First-principles data

Compound	Symmetry	Case	Method	ΔE_rxn for hydrolytic decomposition yielding HF [eV per H₂O]
AlF₆Na₃	No. 146	anion: F	r2SCAN	0.73